r²SCAN run on rock-salt VN (space group Fm-3m), (100) surface finished: E_surf = 0.98 J/m^2
r²SCAN run on Fe3Co4Ge2 (space group P-3m1, #164) finished: density ρ = 8.74 g/cm^3, energy relative to competing phases = 34 meV per atom, cohesive energy = 4.67 eV per atom, electronic DOS g(EF) = 0.53 per eV per atom